Relaxed structures from a DFT study of one triplet O2 molecule in borosilicate glass with four B to 15 Si (modelled as Si30B8O72)

They can include metastable forms, forms that only their symmetry keeps from distorting, and reference structures, such as a clean host or a free molecule. Many lattices were held, and may come from another functional. Learned potentials proposed many of the starting structures, and made any amorphous part.

A cell of the film with one added O2 (8 B, 74 O and 30 Si atoms, net moment 2 μB), relaxed in r2SCAN+rVV10:
112
Lattice="11.5515 0.1572 -0.0974 0.1577 11.8172 0.1142 -0.0971 0.1138 11.9483" pbc="T T T"
O 3.439 4.387 0.198
B 3.491 5.75 0.221
Si 1.054 6.844 0.322
Si 0.167 3.902 0.367
O 7.485 10.209 0.412
B 1.67 10.505 0.379
Si 8.816 11.106 0.416
O 0.351 10.78 0.575
O 6.961 4.698 0.663
O 8.322 0.783 0.86
O 2.534 6.476 0.885
O 5.002 9.663 0.953
O 2.377 9.791 1.304
O 0.176 7.553 1.488
O 9.846 10.42 1.467
B 11.172 10.711 1.609
O 0.266 3.86 1.981
Si 3.82 10.082 1.952
Si 6.821 4.23 2.202
O 3.908 11.686 2.233
Si 7.727 1.247 2.297
O 7.631 2.846 2.414
O 6.225 0.671 2.451
O 5.249 4.131 2.583
O 9.782 6.655 2.872
Si 11.284 7.261 2.895
O 0.197 10.667 2.931
O 7.522 5.334 3.127
Si 4.78 0.57 3.156
O 2.627 4.072 3.174
Si 1.049 4.369 3.313
O 8.711 0.635 3.418
O 4.008 9.31 3.368
O 0.777 5.966 3.494
O 4.176 1.981 3.599
Si 4.107 3.59 3.598
Si 8.881 5.749 3.863
O 11.275 8.501 3.921
Si 11.296 10.088 4.209
O 9.742 4.445 4.29
O 0.451 3.647 4.649
O 5.075 11.41 4.553
O 9.866 10.639 4.72
B 9.093 11.772 4.69
Si 4.466 9.923 4.808
O 4.402 4.11 5.085
B 10.787 4.109 5.116
O 8.474 6.562 5.197
O 0.84 10.254 5.424
O 5.628 9.027 5.471
O 8.383 0.426 5.732
O 3.166 10.025 5.761
B 2.023 10.782 5.813
O 1.885 0.254 6.167
O 6.377 5.296 6.263
O 10.623 4.082 6.469
Si 5.216 4.219 6.467
Si 7.652 6.229 6.556
O 5.891 2.807 6.879
Si 6.406 9.005 6.896
O 7.572 10.107 6.984
O 4.327 0.692 7.101
O 7.14 7.611 7.161
Si 2.746 0.957 7.341
Si 8.18 11.563 7.272
O 2.478 2.552 7.388
O 4.145 4.62 7.612
O 1.543 4.99 7.633
O 8.637 5.483 7.591
Si 10.169 5.001 7.723
Si 5.564 1.5 7.766
O 11.105 6.339 7.834
O 6.885 0.618 7.887
B 0.915 6.133 8.035
O 5.254 9.222 8.008
Si 2.727 3.997 8.08
O 9.449 11.555 8.268
O 1.631 7.185 8.517
O 2.313 0.289 8.746
O 10.335 4.162 9.09
O 1.138 9.765 9.076
O 5.1 1.891 9.26
O 5.396 7.018 9.433
Si 4.928 8.579 9.447
Si 9.8 0.344 9.568
O 11.409 0.355 9.575
Si 1.792 8.372 9.589
O 2.701 3.893 9.686
Si 1.418 11.243 9.71
O 9.318 1.861 9.791
O 8.809 8.139 9.785
O 3.362 8.677 9.782
Si 9.492 3.393 10.236
O 5.594 4.851 10.313
O 8.02 4.019 10.355
B 5.119 6.119 10.408
O 5.821 9.382 10.51
O 8.63 7.222 10.577
Si 5.046 1.573 10.843
O 9.328 11.28 10.877
O 1.09 7.943 10.994
Si 2.717 3.345 11.201
Si 6.666 4.044 11.206
O 2.136 11.025 11.156
O 5.504 11.863 11.321
O 3.573 1.993 11.362
O 6.14 2.547 11.538
O 4.341 6.548 11.466
O 1.209 3.054 11.682
O 10.22 3.587 11.676
O 0.259 5.558 11.807
Si 5.89 10.357 11.774

A cell of the film with one added O2 (8 B, 74 O and 30 Si atoms, net moment 2 μB), relaxed in r2SCAN+rVV10:
112
Lattice="11.5515 0.1572 -0.0974 0.1577 11.8172 0.1142 -0.0971 0.1138 11.9483" pbc="T T T"
O 3.439 4.36 0.22
B 3.474 5.724 0.235
Si 1.045 6.828 0.347
Si 0.149 3.893 0.389
O 7.478 10.191 0.41
B 1.665 10.491 0.393
Si 8.809 11.089 0.422
O 0.343 10.756 0.585
O 6.926 4.692 0.681
O 8.308 0.765 0.866
O 2.519 6.44 0.914
O 4.999 9.66 0.978
O 2.375 9.783 1.32
O 0.172 7.535 1.518
O 9.835 10.403 1.475
B 11.162 10.688 1.618
O 0.244 3.856 2.003
Si 3.815 10.074 1.975
Si 6.804 4.216 2.218
Si 7.719 1.234 2.305
O 3.899 11.677 2.264
O 7.623 2.834 2.416
O 6.217 0.661 2.469
O 5.236 4.112 2.614
O 9.773 6.639 2.895
Si 11.276 7.244 2.924
O 0.189 10.643 2.939
O 7.51 5.318 3.14
Si 4.778 0.557 3.184
O 2.608 4.042 3.192
Si 1.032 4.351 3.337
O 8.71 0.626 3.423
O 4.004 9.296 3.387
O 0.767 5.948 3.528
O 4.174 1.964 3.639
Si 4.091 3.574 3.625
Si 8.865 5.737 3.883
O 11.261 8.486 3.947
Si 11.292 10.075 4.224
O 9.722 4.433 4.32
O 5.084 11.39 4.574
O 0.431 3.624 4.667
O 9.866 10.639 4.737
B 9.093 11.771 4.699
Si 4.469 9.905 4.828
O 4.37 4.109 5.109
B 10.769 4.086 5.139
O 8.444 6.554 5.21
O 0.845 10.239 5.431
O 5.631 9.006 5.49
O 8.381 0.429 5.738
O 3.169 10.014 5.781
B 2.025 10.77 5.823
O 1.884 0.244 6.173
O 6.323 5.332 6.288
O 10.609 4.048 6.492
Si 5.182 4.232 6.492
Si 7.628 6.226 6.573
O 5.876 2.829 6.905
Si 6.409 9.002 6.916
O 7.562 10.118 6.997
O 4.319 0.704 7.111
O 7.162 7.619 7.196
Si 8.173 11.573 7.28
Si 2.735 0.947 7.354
O 2.449 2.539 7.415
O 4.105 4.618 7.635
O 8.603 5.438 7.586
O 1.503 4.973 7.669
Si 10.139 4.977 7.734
Si 5.555 1.512 7.779
O 11.062 6.324 7.837
O 6.881 0.636 7.889
O 5.252 9.218 8.022
Si 2.693 3.984 8.107
B 0.871 6.118 8.059
O 9.443 11.562 8.277
O 1.583 7.173 8.541
O 2.308 0.259 8.751
O 10.309 4.156 9.113
O 1.1 9.753 9.107
O 5.09 1.885 9.277
O 5.359 7.001 9.429
Si 4.906 8.566 9.452
Si 9.794 0.341 9.581
O 11.404 0.362 9.589
Si 1.766 8.361 9.608
O 2.677 3.876 9.713
Si 1.405 11.232 9.726
O 9.301 1.853 9.814
O 3.337 8.674 9.77
Si 9.471 3.385 10.26
O 5.575 4.839 10.321
O 8.527 7.183 10.338
O 7.998 4.007 10.383
B 5.088 6.103 10.407
O 5.794 9.355 10.529
O 9.436 7.964 10.596
Si 5.03 1.557 10.857
O 9.326 11.267 10.885
O 1.095 7.933 11.027
Si 2.701 3.324 11.226
Si 6.638 4.034 11.225
O 2.129 11.016 11.17
O 5.495 11.846 11.327
O 3.551 1.966 11.374
O 4.301 6.531 11.46
O 6.113 2.537 11.56
O 1.193 3.041 11.713
O 10.203 3.579 11.697
O 0.241 5.548 11.823
Si 5.879 10.341 11.785

A cell of the film with one added O2 (8 B, 74 O and 30 Si atoms, net moment 2 μB), relaxed in r2SCAN+rVV10:
112
Lattice="11.5515 0.1572 -0.0974 0.1577 11.8172 0.1142 -0.0971 0.1138 11.9483" pbc="T T T"
O 3.43 4.372 0.226
B 3.48 5.736 0.236
Si 1.055 6.844 0.344
Si 0.161 3.9 0.376
O 7.487 10.201 0.399
B 1.676 10.468 0.377
Si 8.819 11.096 0.408
O 0.357 10.744 0.571
O 6.934 4.686 0.665
O 8.327 0.774 0.852
O 2.533 6.466 0.91
O 5.014 9.623 0.962
O 2.382 9.744 1.298
O 0.172 7.557 1.503
O 9.845 10.41 1.463
B 11.174 10.691 1.603
Si 3.822 10.045 1.949
O 0.263 3.842 1.989
Si 6.808 4.22 2.205
O 3.896 11.652 2.204
Si 7.714 1.237 2.284
O 6.206 0.67 2.407
O 7.621 2.836 2.411
O 5.24 4.132 2.602
O 9.762 6.661 2.871
Si 11.265 7.262 2.903
O 0.199 10.655 2.925
Si 4.764 0.56 3.114
O 7.514 5.326 3.121
O 2.619 4.091 3.198
Si 1.035 4.363 3.323
O 8.68 0.616 3.416
O 4.011 9.296 3.377
O 4.132 1.965 3.531
O 0.748 5.956 3.495
Si 4.092 3.572 3.597
Si 8.868 5.748 3.861
O 11.255 8.499 3.931
Si 11.303 10.089 4.211
O 9.736 4.448 4.288
O 5.081 11.42 4.523
O 0.44 3.638 4.657
O 9.886 10.66 4.736
B 9.084 11.771 4.694
Si 4.485 9.933 4.804
O 4.401 4.019 5.102
B 10.773 4.098 5.119
O 8.45 6.557 5.193
O 3.395 6.894 5.435
O 0.872 10.236 5.408
O 5.662 9.056 5.468
O 2.233 7.215 5.646
O 8.364 0.421 5.733
O 3.197 10.049 5.771
B 2.04 10.784 5.81
O 1.88 0.254 6.171
O 6.331 5.316 6.25
O 10.6 4.054 6.47
Si 5.201 4.21 6.481
Si 7.626 6.221 6.549
O 5.913 2.83 6.939
Si 6.415 9.007 6.904
O 7.585 10.102 7.019
O 4.33 0.715 7.087
O 7.142 7.608 7.167
Si 2.746 0.948 7.348
Si 8.181 11.567 7.283
O 2.453 2.537 7.421
O 4.111 4.617 7.606
O 8.603 5.448 7.573
O 1.504 4.962 7.671
Si 10.14 4.985 7.714
Si 5.565 1.502 7.784
O 11.07 6.328 7.81
O 6.883 0.615 7.901
O 5.247 9.207 8.002
Si 2.706 3.984 8.102
B 0.877 6.112 8.052
O 9.462 11.576 8.265
O 1.59 7.155 8.555
O 2.333 0.249 8.744
O 10.313 4.165 9.093
O 1.119 9.748 9.087
O 5.077 1.861 9.278
O 5.378 6.999 9.429
Si 4.918 8.563 9.44
Si 9.814 0.346 9.572
O 11.424 0.357 9.579
Si 1.777 8.358 9.602
O 2.712 3.887 9.709
Si 1.423 11.225 9.714
O 9.325 1.859 9.809
O 3.35 8.662 9.766
Si 9.482 3.395 10.245
O 5.574 4.831 10.314
O 8.006 4.011 10.366
B 5.096 6.099 10.403
O 5.808 9.367 10.505
Si 5.03 1.55 10.86
O 9.339 11.272 10.872
O 1.097 7.946 11.022
Si 2.711 3.334 11.221
Si 6.646 4.027 11.209
O 2.144 11 11.158
O 5.483 11.84 11.34
O 3.56 1.978 11.385
O 6.129 2.528 11.543
O 4.315 6.53 11.458
O 1.197 3.049 11.685
O 10.21 3.598 11.683
O 0.259 5.558 11.827
Si 5.886 10.335 11.776

A cell of the film with one added O2 (8 B, 74 O and 30 Si atoms, net moment 2 μB), relaxed in r2SCAN+rVV10:
112
Lattice="11.5515 0.1572 -0.0974 0.1577 11.8172 0.1142 -0.0971 0.1138 11.9483" pbc="T T T"
O 3.453 4.372 0.208
B 3.492 5.736 0.225
Si 1.058 6.827 0.336
Si 0.166 3.888 0.388
O 7.486 10.196 0.373
B 1.674 10.491 0.377
Si 8.816 11.091 0.393
O 0.35 10.749 0.564
O 6.933 4.689 0.677
O 8.313 0.763 0.843
O 2.537 6.456 0.899
O 5.012 9.69 0.985
O 2.384 9.785 1.307
O 9.84 10.398 1.445
O 0.181 7.532 1.506
B 11.165 10.685 1.594
O 0.252 3.854 2.003
Si 3.816 10.085 1.975
Si 6.815 4.204 2.213
Si 7.717 1.224 2.282
O 3.883 11.686 2.278
O 6.206 0.668 2.433
O 7.636 2.823 2.403
O 5.248 4.099 2.607
O 7.189 8.338 2.832
O 9.789 6.622 2.886
Si 11.287 7.241 2.913
O 0.187 10.645 2.917
O 7.523 5.299 3.141
Si 4.785 0.558 3.181
O 2.621 4.036 3.181
Si 1.046 4.353 3.333
O 7.48 9.443 3.271
O 8.7 0.597 3.395
O 4.007 9.298 3.383
O 0.785 5.952 3.518
Si 4.102 3.571 3.624
O 4.19 1.962 3.659
Si 8.879 5.724 3.877
O 11.258 8.488 3.928
Si 11.301 10.079 4.206
O 9.738 4.422 4.315
O 5.117 11.381 4.562
O 0.451 3.631 4.668
O 9.889 10.651 4.741
B 9.095 11.768 4.683
Si 4.48 9.905 4.823
O 4.377 4.125 5.102
B 10.784 4.081 5.136
O 8.461 6.547 5.203
O 0.869 10.234 5.399
O 5.622 8.989 5.494
O 8.378 0.437 5.714
O 3.186 10.033 5.781
B 2.036 10.779 5.808
O 1.879 0.252 6.161
O 6.334 5.337 6.284
O 10.618 4.036 6.488
Si 5.192 4.237 6.483
Si 7.642 6.226 6.567
O 5.886 2.83 6.884
Si 6.419 9.002 6.909
O 7.57 10.121 6.969
O 4.321 0.711 7.088
O 7.18 7.622 7.186
Si 2.738 0.951 7.34
Si 8.177 11.579 7.257
O 2.452 2.542 7.408
O 4.118 4.614 7.632
O 8.614 5.435 7.582
O 1.517 4.978 7.651
Si 10.151 4.974 7.725
Si 5.559 1.514 7.757
O 11.072 6.323 7.811
O 6.881 0.633 7.87
B 0.88 6.122 8.034
O 5.272 9.226 8.022
Si 2.701 3.987 8.099
O 9.449 11.577 8.252
O 1.585 7.179 8.518
O 2.317 0.257 8.736
O 10.329 4.162 9.107
O 1.101 9.756 9.097
O 5.093 1.892 9.255
O 5.368 7.002 9.414
Si 4.909 8.565 9.442
Si 9.801 0.351 9.557
O 11.412 0.371 9.569
Si 1.766 8.361 9.591
O 2.678 3.884 9.705
Si 1.411 11.235 9.712
O 9.306 1.863 9.799
O 3.338 8.669 9.75
Si 9.488 3.391 10.253
O 5.591 4.843 10.312
O 8.023 4.031 10.383
B 5.103 6.107 10.396
O 5.779 9.349 10.534
Si 5.044 1.565 10.835
O 9.336 11.272 10.858
O 1.094 7.926 11.008
Si 2.715 3.333 11.219
Si 6.656 4.039 11.215
O 2.138 11.019 11.156
O 5.5 11.852 11.302
O 3.572 1.98 11.364
O 6.139 2.537 11.532
O 4.325 6.54 11.454
O 1.214 3.038 11.719
O 10.223 3.571 11.69
O 0.261 5.541 11.821
Si 5.879 10.352 11.772

A cell of the film with one added O2 (8 B, 74 O and 30 Si atoms, net moment 2 μB), relaxed in r2SCAN+rVV10:
112
Lattice="11.5515 0.1572 -0.0974 0.1577 11.8172 0.1142 -0.0971 0.1138 11.9483" pbc="T T T"
O 3.466 4.37 0.174
B 3.521 5.733 0.197
Si 0.198 3.889 0.349
Si 1.089 6.83 0.307
O 7.496 10.188 0.385
B 1.687 10.487 0.36
Si 8.835 11.072 0.383
O 0.364 10.748 0.547
O 6.978 4.684 0.641
O 8.35 0.753 0.825
O 2.57 6.46 0.869
O 5.009 9.657 0.909
O 2.395 9.785 1.293
O 9.86 10.383 1.438
O 0.213 7.534 1.478
B 11.185 10.677 1.58
Si 3.844 10.073 1.927
O 0.298 3.846 1.963
Si 6.851 4.207 2.178
O 3.937 11.676 2.218
Si 7.759 1.225 2.262
O 6.255 0.658 2.426
O 7.669 2.825 2.373
O 5.282 4.103 2.564
O 9.819 6.62 2.846
Si 11.316 7.237 2.882
O 0.212 10.636 2.902
Si 4.815 0.553 3.14
O 7.553 5.307 3.107
O 2.658 4.046 3.153
Si 1.081 4.348 3.297
O 4.047 9.292 3.335
O 8.746 0.618 3.383
O 0.811 5.945 3.486
O 4.215 1.962 3.6
Si 4.139 3.571 3.583
Si 8.915 5.72 3.84
O 11.288 8.476 3.908
Si 11.319 10.067 4.187
O 9.77 4.413 4.272
O 5.118 11.385 4.531
O 0.481 3.617 4.625
O 9.896 10.633 4.704
B 9.121 11.763 4.661
Si 4.504 9.898 4.779
O 4.428 4.114 5.063
B 10.815 4.064 5.093
O 8.513 6.54 5.171
O 5.666 8.997 5.44
O 0.876 10.23 5.39
O 8.4 0.422 5.696
O 3.201 10.001 5.729
B 2.057 10.756 5.785
O 1.917 0.225 6.149
O 6.408 5.293 6.245
O 10.647 4.01 6.445
Si 5.251 4.209 6.441
Si 7.693 6.213 6.533
O 5.919 2.788 6.833
Si 6.44 8.987 6.867
O 7.582 10.115 6.958
O 4.356 0.667 7.084
O 7.201 7.605 7.136
Si 8.198 11.569 7.241
Si 2.775 0.932 7.321
O 10.308 8.879 7.293
O 2.517 2.529 7.364
O 4.194 4.593 7.603
O 1.606 4.974 7.584
O 8.673 5.445 7.559
Si 5.588 1.493 7.737
Si 10.196 4.936 7.695
O 11.143 6.259 7.807
O 6.912 0.621 7.868
B 0.95 6.092 8.006
O 5.279 9.187 7.971
Si 2.77 3.973 8.055
O 9.472 11.582 8.232
O 9.901 8.721 8.436
O 1.633 7.162 8.498
O 2.336 0.274 8.728
O 10.357 4.101 9.065
O 1.171 9.747 9.057
O 5.123 1.896 9.228
O 5.424 6.992 9.402
Si 4.954 8.552 9.412
Si 9.818 0.322 9.551
O 11.428 0.332 9.554
Si 1.816 8.349 9.567
O 2.721 3.877 9.662
O 3.388 8.646 9.747
Si 1.441 11.225 9.692
O 9.328 1.829 9.819
Si 9.514 3.367 10.232
O 8.051 4.015 10.342
O 5.616 4.827 10.289
B 5.144 6.096 10.379
O 5.843 9.364 10.472
Si 5.073 1.561 10.808
O 9.345 11.232 10.841
O 1.125 7.929 10.98
O 2.157 11.01 11.139
Si 2.743 3.329 11.177
Si 6.69 4.027 11.184
O 3.601 1.978 11.334
O 5.53 11.847 11.273
O 4.367 6.53 11.437
O 6.171 2.527 11.51
O 1.236 3.037 11.661
O 10.247 3.579 11.664
Si 5.907 10.342 11.735
O 0.294 5.543 11.79

A cell of the film with one added O2 (8 B, 74 O and 30 Si atoms, net moment 2 μB), relaxed in r2SCAN+rVV10:
112
Lattice="11.5515 0.1572 -0.0974 0.1577 11.8172 0.1142 -0.0971 0.1138 11.9483" pbc="T T T"
O 3.388 4.388 0.243
B 3.439 5.751 0.254
Si 0.12 3.913 0.389
Si 1.013 6.858 0.358
O 7.442 10.221 0.419
B 1.632 10.488 0.393
Si 8.775 11.114 0.424
O 0.312 10.761 0.583
O 6.9 4.7 0.682
O 8.287 0.793 0.867
O 2.49 6.482 0.926
O 4.967 9.65 0.977
O 2.338 9.771 1.318
O 0.129 7.571 1.516
O 9.802 10.426 1.477
B 11.129 10.708 1.617
O 0.221 3.856 2.002
Si 3.778 10.071 1.968
Si 6.772 4.235 2.222
O 3.855 11.678 2.23
Si 7.677 1.254 2.3
O 6.166 0.693 2.423
O 7.589 2.853 2.431
O 5.203 4.141 2.615
O 9.723 6.68 2.89
Si 11.228 7.277 2.918
O 0.155 10.674 2.938
Si 4.729 0.58 3.138
O 7.474 5.343 3.139
O 2.578 4.099 3.205
Si 0.995 4.376 3.334
O 8.642 0.626 3.429
O 3.968 9.317 3.394
O 0.711 5.97 3.507
O 4.1 1.982 3.571
Si 4.053 3.591 3.615
Si 8.828 5.766 3.879
O 11.224 8.515 3.944
Si 11.265 10.105 4.223
O 9.697 4.466 4.303
O 5.054 11.432 4.54
O 0.401 3.653 4.67
B 9.045 11.783 4.707
Si 4.446 9.949 4.821
O 9.846 10.671 4.75
O 4.354 4.063 5.114
B 10.735 4.115 5.133
O 8.411 6.575 5.211
O 0.834 10.255 5.418
O 3.311 6.923 5.495
O 5.615 9.064 5.486
O 8.325 0.434 5.746
O 2.148 7.259 5.681
O 3.159 10.075 5.787
B 2 10.806 5.825
O 1.835 0.275 6.188
O 6.296 5.33 6.27
O 10.563 4.074 6.484
Si 5.159 4.231 6.494
Si 7.589 6.239 6.569
O 5.863 2.842 6.937
Si 6.37 9.02 6.922
O 7.537 10.119 7.033
O 4.287 0.725 7.106
O 7.101 7.624 7.187
Si 8.139 11.582 7.296
Si 2.704 0.965 7.364
O 2.418 2.555 7.437
O 4.076 4.634 7.626
O 8.568 5.467 7.591
O 1.469 4.98 7.681
Si 10.104 5.002 7.73
Si 5.522 1.519 7.793
O 11.035 6.345 7.829
O 6.843 0.636 7.911
O 5.204 9.222 8.021
Si 2.669 4.003 8.117
B 0.842 6.129 8.067
O 9.418 11.588 8.279
O 1.557 7.168 8.574
O 2.287 0.269 8.76
O 10.276 4.178 9.106
O 1.081 9.763 9.1
O 5.041 1.886 9.288
O 5.337 7.014 9.449
Si 4.877 8.578 9.46
Si 9.768 0.36 9.586
O 11.379 0.369 9.594
Si 1.738 8.373 9.62
O 2.67 3.909 9.724
Si 1.38 11.24 9.729
O 9.282 1.874 9.82
O 3.31 8.679 9.789
Si 9.442 3.409 10.258
O 5.534 4.847 10.334
O 7.967 4.028 10.379
B 5.056 6.115 10.424
O 5.768 9.38 10.525
Si 4.992 1.57 10.87
O 9.291 11.287 10.886
O 1.054 7.963 11.037
Si 2.671 3.352 11.235
Si 6.609 4.043 11.225
O 2.101 11.016 11.173
O 5.443 11.858 11.345
O 3.522 1.996 11.395
O 4.277 6.546 11.48
O 6.091 2.544 11.557
O 1.157 3.063 11.698
O 10.17 3.61 11.695
O 0.218 5.572 11.839
Si 5.843 10.354 11.791

A cell of the film with one added O2 (8 B, 74 O and 30 Si atoms, net moment 2 μB), relaxed in r2SCAN+rVV10:
112
Lattice="11.9836 0.0909 0.2505 0.0905 11.5842 0.0179 0.25 0.0179 11.8101" pbc="T T T"
Si 0.653 1.628 0.22
O 10.358 5.899 0.227
Si 3.229 8.21 0.155
Si 1.005 10.229 0.179
Si 10.093 10.129 0.293
O 11.03 1.845 0.407
O 6.689 7.897 0.517
O 8.896 2.77 0.571
O 1.094 0.154 0.714
O 2.265 9.387 0.688
O 11.548 9.741 0.933
B 10.057 2.39 1.189
O 1.281 2.741 1.186
Si 8.118 8.114 1.196
O 9.299 11.108 1.333
O 3.483 7.18 1.382
B 9.901 6.076 1.491
O 8.718 6.723 1.75
O 7.946 9.133 2.445
O 10.281 2.58 2.511
O 3.527 2.922 2.509
O 10.633 5.556 2.496
Si 1.91 2.998 2.637
Si 8.713 10.527 2.752
Si 3.619 7.391 2.983
O 5.881 3.914 3.061
O 1.483 4.497 3.095
O 3.357 8.941 3.334
O 5.443 1.314 3.399
O 7.701 11.549 3.444
Si 4.808 2.777 3.471
O 5.101 6.972 3.5
O 1.395 1.911 3.708
O 8.072 3.329 3.713
B 7.069 4.243 3.67
O 2.488 6.538 3.743
O 9.943 10.233 3.728
Si 9.651 3.059 3.92
B 10.723 5.537 3.857
B 2.11 5.27 4.035
O 0.306 11.164 3.983
O 5.382 10.397 4.138
Si 6.204 0.146 4.187
O 7.183 5.465 4.27
O 2.94 11.368 4.266
Si 3.829 10.027 4.413
Si 1.425 0.509 4.489
O 10.396 4.38 4.51
O 11.191 6.628 4.527
Si 5.932 6.393 4.764
O 9.909 1.83 4.912
Si 11.009 10.522 4.887
O 4.379 3.022 5.013
O 2.416 4.739 5.261
O 11.485 9.099 5.487
O 4.926 5.526 5.687
O 6.558 7.571 5.663
Si 10.796 7.651 5.71
O 9.189 7.822 5.686
O 6.47 0.473 5.763
Si 3.867 4.314 5.84
O 3.675 9.398 5.902
O 1.196 0.756 6.063
B 9.82 1.125 6.071
O 10.337 11.407 6.087
Si 7.823 8.194 6.448
O 7.63 9.793 6.494
Si 6.748 11.032 7.042
O 11.33 7.088 7.12
O 9.326 1.715 7.193
O 3.74 3.866 7.355
Si 3.874 9.847 7.449
Si 1.472 0.442 7.615
O 5.334 10.517 7.622
O 2.741 10.937 7.811
O 7.94 7.65 7.958
O 7.437 0.209 8.217
O 7.156 2.834 8.241
O 1.916 1.857 8.251
O 1.532 7.231 8.344
Si 8.23 1.611 8.368
O 3.766 8.568 8.422
Si 11.914 7.455 8.573
O 12.184 11.53 8.553
O 6.879 5.404 8.736
Si 3.715 4.353 8.883
O 3.745 5.958 8.909
O 11.516 8.979 8.959
Si 2.951 7.345 9.096
Si 7.494 6.807 9.245
Si 6.603 3.919 9.316
B 1.903 2.466 9.469
O 2.429 3.72 9.631
O 5.031 3.758 9.609
O 11.314 6.375 9.601
Si 11.866 10.396 9.654
O 8.936 1.765 9.828
O 6.368 7.659 10.037
O 9.952 4.171 10.226
O 8.755 6.535 10.216
O 4.22 0.379 10.372
O 1.201 10.183 10.359
O 1.378 1.796 10.514
Si 10.148 5.761 10.505
O 10.614 10.783 10.635
O 7.401 3.699 10.711
O 2.762 7.534 10.694
O 5.352 0.608 10.777
Si 8.898 3.068 10.804
B 6.094 8.127 11.285
O 4.92 8.798 11.5
O 9.434 8.808 11.969

A cell of the film with one added O2 (8 B, 74 O and 30 Si atoms, net moment 2 μB), relaxed in r2SCAN+rVV10:
112
Lattice="11.9836 0.0909 0.2505 0.0905 11.5842 0.0179 0.25 0.0179 11.8101" pbc="T T T"
Si 0.668 1.619 0.219
O 10.333 5.901 0.228
Si 3.205 8.196 0.164
Si 0.98 10.216 0.188
Si 10.071 10.125 0.296
O 11.047 1.867 0.362
O 8.898 2.755 0.536
O 6.666 7.877 0.526
O 1.065 0.139 0.73
O 2.238 9.37 0.696
O 11.523 9.722 0.933
B 10.069 2.396 1.15
O 1.279 2.733 1.193
Si 8.095 8.115 1.198
O 9.296 11.111 1.343
O 3.454 7.167 1.393
B 9.888 6.087 1.495
O 8.706 6.731 1.761
O 7.92 9.141 2.441
O 10.291 2.593 2.472
O 3.511 2.931 2.526
O 10.632 5.575 2.494
Si 1.894 2.997 2.648
Si 8.697 10.527 2.754
Si 3.602 7.381 2.993
O 5.873 3.91 3.057
O 1.46 4.495 3.103
O 3.339 8.93 3.349
O 5.426 1.309 3.384
O 7.685 11.552 3.443
Si 4.801 2.775 3.473
O 5.088 6.963 3.499
O 1.375 1.909 3.716
O 8.077 3.339 3.672
B 7.065 4.243 3.655
O 9.921 10.223 3.735
O 2.478 6.527 3.762
Si 9.655 3.061 3.883
B 10.72 5.541 3.855
B 2.098 5.258 4.045
O 0.287 11.158 3.983
O 5.364 10.393 4.134
Si 6.185 0.144 4.179
O 7.174 5.46 4.268
O 2.922 11.366 4.253
Si 3.811 10.026 4.416
Si 1.408 0.502 4.488
O 10.399 4.374 4.492
O 11.18 6.627 4.539
Si 5.922 6.387 4.763
O 9.905 1.819 4.863
Si 10.989 10.522 4.891
O 4.39 3.011 5.022
O 2.413 4.713 5.262
O 11.463 9.103 5.502
O 4.918 5.52 5.688
O 6.542 7.568 5.661
Si 10.778 7.651 5.717
O 9.17 7.818 5.686
O 6.444 0.478 5.754
Si 3.868 4.301 5.844
O 3.653 9.419 5.914
B 9.8 1.138 6.036
O 1.184 0.741 6.064
O 10.315 11.42 6.081
Si 7.804 8.199 6.443
O 7.61 9.799 6.477
Si 6.734 11.038 7.032
O 9.29 1.753 7.138
O 11.307 7.089 7.128
O 3.743 3.857 7.361
Si 3.861 9.865 7.462
Si 1.455 0.452 7.621
O 5.327 10.524 7.628
O 2.74 10.965 7.836
O 7.918 7.67 7.959
O 7.435 0.224 8.193
O 1.872 1.882 8.242
O 7.13 2.849 8.225
Si 8.215 1.634 8.331
O 1.517 7.252 8.34
O 3.749 8.585 8.434
Si 11.898 7.467 8.575
O 12.17 11.537 8.563
O 6.864 5.419 8.732
Si 3.703 4.364 8.883
O 3.726 5.969 8.892
O 11.493 8.99 8.957
Si 2.935 7.355 9.095
Si 7.477 6.822 9.244
Si 6.589 3.933 9.309
B 1.905 2.47 9.469
O 2.414 3.732 9.627
O 5.019 3.78 9.619
O 11.31 6.392 9.614
Si 11.847 10.401 9.66
O 8.94 1.784 9.783
O 6.353 7.672 10.041
O 9.947 4.186 10.209
O 8.743 6.547 10.209
O 1.18 10.179 10.367
O 1.455 1.766 10.53
Si 10.134 5.773 10.502
O 10.596 10.788 10.641
O 7.399 3.703 10.694
O 2.745 7.524 10.696
Si 8.897 3.074 10.774
O 7.121 10.935 11.22
O 6.383 0.385 11.295
B 6.075 8.125 11.293
O 4.896 8.786 11.515
O 9.405 8.811 11.967
